Relaxed structures from a DFT study of the reaction Mo((CH3)3CN)2(N(CH3)2)2* → Mo((CH3)3CN)(N(CH3)2)2* + (CH3)3CN* on Mo(321) precovered with 5.4 CO per nm²

They can include metastable forms and reference structures, such as a clean host or a free molecule. Learned potentials proposed many of the starting structures, and made any amorphous part.

A slab (C9Mo99O9), relaxed in rev-vdW-DF2 with the first 45 atoms held:
117
Lattice="13.6343 0 0 -5.9991 12.2436 0 0 0 27.5" pbc="T T F"
Mo 0 0 6
Mo 2.363 1.36 6
Mo 4.727 2.721 6
Mo 7.09 4.081 6
Mo 9.453 5.442 6
Mo -1.818 6.802 6
Mo 0.545 8.162 6
Mo 2.909 9.523 6
Mo 5.272 10.883 6
Mo 9.271 0.291 6.841
Mo 11.635 1.652 6.841
Mo 0.364 3.012 6.841
Mo 2.727 4.373 6.841
Mo 5.09 5.733 6.841
Mo 7.453 7.093 6.841
Mo -3.818 8.454 6.841
Mo -1.454 9.814 6.841
Mo 0.909 11.175 6.841
Mo 4.908 0.583 7.683
Mo 7.272 1.943 7.683
Mo 9.635 3.304 7.683
Mo -1.636 4.664 7.683
Mo 0.727 6.025 7.683
Mo 3.09 7.385 7.683
Mo 5.454 8.745 7.683
Mo 7.817 10.106 7.683
Mo -3.454 11.466 7.683
Mo 0.545 0.875 8.525
Mo 2.909 2.235 8.525
Mo 5.272 3.595 8.525
Mo 7.635 4.956 8.525
Mo 9.998 6.316 8.525
Mo -1.272 7.677 8.525
Mo 1.091 9.037 8.525
Mo 3.454 10.397 8.525
Mo 5.817 11.758 8.525
Mo 9.817 1.166 9.366
Mo 12.18 2.526 9.366
Mo 0.909 3.887 9.366
Mo 3.272 5.247 9.366
Mo 5.636 6.608 9.366
Mo 7.999 7.968 9.366
Mo -3.272 9.328 9.366
Mo -0.909 10.689 9.366
Mo 1.454 12.049 9.366
Mo 3.103 0.108 10.212
Mo 5.459 1.473 10.229
Mo 7.807 2.818 10.175
Mo 10.165 4.183 10.183
Mo -1.089 5.544 10.198
Mo 1.285 6.904 10.205
Mo 3.649 8.271 10.195
Mo 6.019 9.63 10.2
Mo -5.249 10.986 10.196
Mo 8.212 5.864 11.041
Mo -0.708 8.581 11.046
Mo 12.392 0.431 11.078
Mo 1.109 1.798 11.093
Mo 3.485 3.13 11.051
Mo 5.836 4.487 11.094
Mo -3.088 7.23 11.075
Mo 1.665 9.956 11.079
Mo 4.022 11.319 11.082
Mo 8.026 0.707 11.904
Mo 10.379 2.08 11.865
Mo -0.932 3.434 11.901
Mo 1.48 4.758 11.922
Mo 3.844 6.118 11.872
Mo -2.678 10.241 11.893
Mo -0.301 11.601 11.905
Mo 6.233 7.466 11.957
Mo 8.568 8.854 11.952
Mo 8.352 3.701 12.704
Mo 10.728 5.073 12.679
Mo -0.537 6.413 12.676
Mo 1.858 7.738 12.748
Mo 4.229 9.186 12.662
Mo 6.628 10.518 12.668
Mo -4.647 11.875 12.718
Mo 3.665 0.993 12.761
Mo 6.005 2.336 12.772
Mo 1.637 2.666 13.479
Mo 6.392 5.331 13.517
Mo -0.208 9.315 13.53
Mo 4.529 12.131 13.537
Mo 12.968 1.226 13.602
Mo 3.991 3.998 13.563
Mo -2.526 7.99 13.589
Mo 2.147 10.672 13.692
Mo 8.766 6.665 13.784
Mo 6.189 0.106 14.237
Mo -2.159 10.987 14.203
Mo 8.502 1.397 14.258
Mo -0.512 4.333 14.273
Mo 4.287 6.915 14.291
Mo -4.572 9.81 14.292
Mo 10.734 2.781 14.388
Mo 1.754 5.673 14.371
C 5.257 10.347 14.409
C 9.115 4.588 14.465
C -2.147 6.158 14.498
Mo 6.419 8.422 14.526
C 3.082 8.617 14.541
C 0.371 7.672 14.62
C -5.801 11.924 14.658
C 3.996 5.281 15.407
O 2.583 9.465 15.361
O -1.764 5.5 15.526
C 7.968 7.194 15.506
O 9.446 4.048 15.584
O 5.454 9.88 15.595
O 8.001 11.154 15.633
O 0.624 7.003 15.651
C 11.501 1.64 15.889
O 3.84 4.162 15.913
O 7.334 7.602 16.461
O 11.822 1.078 16.858
